crystal & space group & case & method & result \\
\hline
Co$_4$Rh(110) surface & I4/mmm & 3.6 Å thin film & DFT-PBEsol & net magnetic moment μ 1.6 μB/atom \\
MgMnSc$_2$ & P4/mmm & - & DFT-PBEsol & calculated E$_g$ 0.0 eV \\